Calculated properties

r2SCAN+rVV10 gives aniline adsorbed on fluorinated bixbyite In2O3(111), with 3.4 bridging F per nm² (coverage 0.56 per nm², intact) a shortest N(adsorbate)-In(surface) bond length of 2.33 angstrom, a shortest N-H···F hydrogen bond length, from adsorbate H to acceptor F of 1.86 angstrom, a largest change in C–N bond distance upon adsorption of 0.026 angstrom and a largest change in N–H bond distance upon adsorption of 0.017 angstrom.